| crystal | space group | system | theory | remark | result |
|---|---|---|---|---|---|
| Sb adatom on free-standing monolayer InSe | - | - | HSE06 | lacks dispersion, which matters here; not checked against measurements | E^f[X^0] with μ_Sb fixed at bulk elemental Sb 2.45 eV |
| (2×1)-reconstructed Si₀.₅Ge₀.₅(100) surface with each dimer atom capped by a single hydrogen atom | - | reaction Si-H* + HfCl4 → Si-HfCl3* + HCl (ligand exchange on a hydrogen-ended surface), in-plane supercell area 1.22 nm² | r2SCAN+rVV10 | not checked against measurements; one random arrangement of the alloy | Ea from the adsorbed state 1.66 eV; ΔETS with reactants at infinite separation as reference 1.19 eV; reverse reaction barrier relative to the adsorbed product state 0.21 eV; overall reaction barrier, maximum energy rise from any state to a subsequent state, including product desorption 1.88 eV |
| InGaZnO₄ (amorphous, low density, 5.53 g/cm³) | - | O atom (bonded to 1 In, 1 Ga and 1 Zn; 3.12 Å from the defect) at interstitial H (charge -1; as H on metal; nearest metals In at 1.9 Å, In at 2.3 Å, Ga at 3.2 Å, In at 3.2 Å and In at 3.3 Å) | LAK on r2SCAN geometries | such values missed their lab check; a learned potential made the glass; usually not the lowest form at this charge | ¹⁷O C_Q 4.33 MHz |
| pristine Pt(111) | - | tricarbonyl(trimethylenemethane)ruthenium adsorbed on a full inhibitor layer of aniline (bound by aniline → aniline*; 1.8 per nm²), in-plane cell area 1.67 nm² | transition-state theory on r2SCAN+rVV10 | not checked against measurements; it binds more strongly between the inhibitors; rates may be too high at low temperature; with estimated vibrations | activation energy of non-dissociative desorption at 250 °C (Arrhenius) 0.64 eV; log10 of the frequency factor for molecular desorption in s⁻¹ at 250 °C 17.6; log10 of the rate coefficient for molecular desorption in s⁻¹ at 150 °C 9.9; log10 of the rate coefficient for molecular desorption in s⁻¹ at 250 °C 11.3; log10 of the rate coefficient for molecular desorption in s⁻¹ at 350 °C 12.3 |
| W | No. 229 | Si randomly substituted for W, 12.0 defects per 100 lattice sites, static lattice, directionally averaged | LDA + Kubo-Greenwood on PBEsol geometries | not checked against measurements; spin-orbit coupling, which is left out, would probably raise it | ρ_res 114 uOhm cm; concentration-normalised residual resistivity of the defects 9.5 μΩ cm per % of sites |
| Zr₂Zn | No. 139 | r2SCAN-optimized geometry | r2SCAN+SOC | the lattice has imaginary phonons at 295 K in one or more functionals | a-axis ρ₀λ figure of merit in the constant-mean-free-path approximation 10.4 ×10⁻¹⁶ Ω m²; resistivity–mean free path product for transport along c, constant-λ approximation 16.6 ×10⁻¹⁶ Ω m²; constant-mean-free-path ρλ (harmonic mean over the three principal axes) 11.9 ×10⁻¹⁶ Ω m² |
| aqueous cleavage of the Si-Si bond of SiH-Si at a corner of a ten-atom cage cut from silicon and capped with H, as on a (111) face (a cluster model of silicon) by F⁻ | - | with 3 extra explicit water molecules and 1 M etchant, via an associative route | ωB97M-V/SMD//B3LYP-D4 | this method missed its lab check | electronic energy of the post-reaction complex with respect to the separated reactants -65.1 kJ/mol |
| H₂O₂-induced oxidation in water of the Si–Ge linkage in a Si(GeH₃)₂(OH)–GeH₃ cluster representing SiGe | - | 3 extra explicit H2O, [etchant] = 1 M, multistep oxidation pathway | ωB97M-V/SMD//B3LYP-D4 | this method missed its lab check | electronic energy of the post-reaction complex with respect to the separated reactants -493.6 kJ/mol |
| P at the Cu(111)/Ta₂N(0001) coincidence interface (trigonal Ta₂N, Ta-terminated) | - | solute on an Cu site 3.3 Å from the interface, one per 0.72 nm², 13:9 cell match, 13.9° rotation, Ta₂N strain -1.2% and -1.2% | r2SCAN | not checked against measurements; an idealized interface, with no sites tried inside the Ta2N | E_seg relative to a substitutional site in bulk Cu (negative if bound) -0.20 eV |
| reaction NH3* → NH2* + H* on Ru(0001) precovered with 1.3 dmpd per nm² | - | 1.59 nm² cell, dmpd: 2,4-dimethylpentadienyl | harmonic transition-state theory on optB88-vdW//rev-vdW-DF2 | the same calculation in rev-vdW-DF2 missed its lab check on clean surfaces' barriers | log10 k_fwd (s⁻¹) at 200 °C 2.8; log10 k_fwd (s⁻¹) at 300 °C 4.6; log10 k_fwd (s⁻¹) at 400 °C 5.8; log10 of the backward rate constant in site⁻¹ s⁻¹ at 300 °C and unit coverages 2.1 |
| In on W's site in free-standing monolayer 2H-WS2 | - | - | r2SCAN+rVV10+SOC | such values missed their lab check | trap level Et − Ev (0/+) -0.11 eV; donor ionization energy (0/+) 1.82 eV; Fermi-level position of the +1/0 charge-state transition, with the vacuum level as zero -5.83 eV; acceptor ionization energy (-/0) 0.94 eV; trap depth Ec − Et (-/0) 0.77 eV; Fermi-level position of the 0/-1 charge-state transition, with the vacuum level as zero -4.78 eV |
| aqueous-phase Hf–O bond scission in the HfO₂ cluster model Hf(OH)₃-OHf(OH)₃ by CH3COOH | - | with 3 extra explicit water molecules and 1 M etchant, route where the new group first attaches to the metal | r2SCAN-D4/SMD//B3LYP-D4 | this method missed its lab check; the change with temperature is unreliable; the metal has fewer neighbors than in many solids, so may react far more easily than its film; the metal may hold too few waters; ωB97M-V's barriers on metals are below measured ones; forms with a further bridge, which can be much lower, were left out | log10 of the Eyring rate constant per bond (s⁻¹) at 80 °C and 1 M etchant 5.6 |
| amorphous multicomponent oxide with In, Ga and Zn cations in a mole ratio of 2:2:1 | - | O atom (bonded to 3 In; 2.97 Å from the defect) at interstitial H (charge -1; as a hydroxyl; nearest metals In at 2.6 Å, In at 2.6 Å, In at 2.7 Å, Ga at 2.8 Å and In at 2.8 Å) | r2SCAN | not checked against measurements; a learned potential made the glass; it may ionize in a larger cell; metals trap two of the electrons, and in HSE06 such forms are almost never as stable as charge +1; without the cell's charged background, about 0.2 eV higher per unit of positive charge; with the core hole its sign may differ | initial-state ΔBE(O 1s) vs. the O mean in the defect-free film -0.27 eV; defect-induced initial-state shift in the O 1s binding energy of the same atom -0.04 eV |
| one Hf atom on free-standing monolayer 1H-NbS2 with one S vacancy in the upper face | - | at the transition state for passing through | rev-vdW-DF2 | - | atom height above the monolayer mid-plane 0.59 Å; net Bader charge of Hf 1.80 e; Hirshfeld moment on Hf 0.00 μ_B; total spin moment M_tot 0 μ_B; shortest Hf-S distance 2.42 Å; shortest Hf-Nb distance 3.02 Å |
| bilayer of MoSSe (S-Mo-Se from the bottom) in AbA BaB stacking | - | sites labeled bottom to top, uppercase for anions and lowercase for cations | r2SCAN+rVV10 | not checked against measurements | ΔV (top vacuum − bottom vacuum) 1395.8 mV; areal density of electrons transferred from the bottom to the top layer 2.69 ×10¹² cm⁻² |
| amorphous Ta2O5 with 4.7 OH per nm² | - | reaction O-H* + Hf(NMe2)4 → O-Hf(NMe2)3* + HNMe2 (Hf(NMe2)4 = tetrakis(dimethylamido)hafnium), 1.27 nm² cell, gas at 10 Pa | transition-state theory on optB88-vdW//r2SCAN+rVV10 | r2SCAN+rVV10 missed its lab check on sticking probabilities; an upper limit; no saddle was found; one patch of a glass that a learned potential made; the slab has a lower form; with estimated vibrations | log10 of the net rate per site in s⁻¹ at 150 °C, for this reaction in the absence of competing ones 4.1; log10 of the net rate per site in s⁻¹ at 250 °C, for this reaction in the absence of competing ones 4.1; log10 of the net rate per site in s⁻¹ at 350 °C, for this reaction in the absence of competing ones 4.0; log10 of the net rate per site in s⁻¹ at 450 °C, for this reaction in the absence of competing ones 4.0 |
| MgO | Fm-3m | in tension along [111], other stresses relaxed | r2SCAN | - | frequency of the softest non-translational phonon mode in a small supercell under 15% tensile strain (negative values denote imaginary modes) 3.98 THz |
| Al(N(CH₃)₂)(Me-amd)_ad → Al(Me-amd)_ad + N(CH₃)₂_ad on a RhAl(110) slab with a mixed Al/Rh top layer | - | Me-amd: N,N'-dimethylacetamidinate | r2SCAN+rVV10//rev-vdW-DF2 | this method puts whole depositions too far uphill | ΔE_rxn (species adsorbed separately) 0.36 eV |
| Si(100) (2×1) reconstructed surface with every dimer atom capped by one H | - | reaction [C4H9O3P]H* + MoCl5 → [C4H9O3P]MoCl4* + HCl at a full inhibitor layer of butylphosphonic acid (bound by BuPO3H2 + H* → PC4H10O3* + H2; 5.1 per nm²), less one molecule per cell,, at a gas pressure of 10 Pa, in a 1.18 nm² simulation cell | transition-state theory on optB88-vdW//r2SCAN+rVV10 | not checked against measurements; from a constrained structure, not a true saddle; the true top may be higher; with estimated vibrations | log10 of the net rate per site in s⁻¹ at 250 °C, for this reaction in the absence of competing ones 0.2; log10 of the net rate per site in s⁻¹ at 400 °C, for this reaction in the absence of competing ones 0.1; log10 of the net rate per site in s⁻¹ at 550 °C, for this reaction in the absence of competing ones 0.1 |
| splitting of cyclo[CH(SiH)CHCHCHCH] into cyclo[CH(Si)CHCHCHCH] and atomic hydrogen on silicon-terminated IrSi(011) (all species adsorbed, axes b < a < c) | - | - | rev-vdW-DF2 | - | Si-H separation at the saddle point for the dissociating bond 2.23 Å; rigid-slab imaginary frequency at the first-order saddle point, given as a positive number 310 cm^-1; total net Bader charge of the adsorbed species in the TS geometry -0.31 e; ZPE correction to the forward barrier -0.05 eV |
| aqueous conversion of [Ga(CH3N5)(OH)2(H2O)3]⁺ (octahedral, singlet, ligand bound by 1 ring N, protonated at ring N) to [Ga(CH3N5)(OH)2(H2O)2]⁺ (trigonal bipyramidal, singlet, ligand bound by 1 ring N, protonated at ring N) | - | balanced by liquid water; ligand, in any protonation state: 5-aminotetrazolate | LC-ωPBE-D3(BJ)/SMD//B3LYP-D4 with no outer waters | not checked against measurements | standard Gibbs free energy change at 25 °C -19.7 kJ/mol |
| the aqueous cleavage of the Si-Si bond of Si(OH)3-SiH3 (a cluster model of silicon) by HF2⁻ | - | 4 further explicit waters, etchant at 1 mol/L, associative path | r2SCAN-D4/SMD//B3LYP-D4 | this method missed its lab check | G_rel of the reactant complex (RC) at 25 °C, with the infinitely separated reactants set to zero 0.2 kJ/mol; relative Gibbs energy of TS1 (Si-F formation, 25 °C, separated reactants taken as zero) 38.0 kJ/mol; G_rel of the intermediate (adduct, 25 °C, separated reactants as reference) 19.6 kJ/mol; relative Gibbs energy of TS2 at 25 °C (Si-Si bond cleavage and 3 H transfers, separated reactants = 0) 48.3 kJ/mol; ΔG(separated reactants → product complex) at 25 °C -113.7 kJ/mol |
| bare rutile TiO2(110) | - | reaction Ti* + CH3OH(g) → Ti(OCH3)* + H* (on O) at a top Ti atom (originally bonded to 5 O), 1.15 nm² cell | r2SCAN+rVV10 | not checked against measurements; sensitive to the slab's thickness | energy of reaction for ligand uptake -1.53 eV |
| a-In-Zn-O (cation ratio In:Zn = 1:1) | - | O atom (neighbours In at 2.06 Å (which has 5 O), In at 2.14 Å (5 O), In at 2.19 Å (6 O); 3.16 Å from the defect) at an O vacancy (charge 0; the missing O was bonded to 3 In and 1 Zn; nearest metals In at 2.0 Å, In at 2.4 Å, Zn at 2.6 Å, In at 2.8 Å and Zn at 3.4 Å), broadened by 1 eV, energy scale aligned to the experimental peak of ZnO | LAK with a full core hole on r2SCAN geometries | such values missed their lab check; a learned potential made the glass | photon energy at which the O K-edge absorption cross section first reaches 0.25 Mb 530.78 eV; centroid energy of the O K-edge absorption spectrum between 528 and 548 eV 537.94 eV; 1st peak energy in O K-XANES (of 3 peaks) 533.7 eV; energy of the 2nd of 3 peaks in the O K-edge XANES 537.9 eV; O K-edge absorption peak energy (3rd of 3 peaks) 543.0 eV |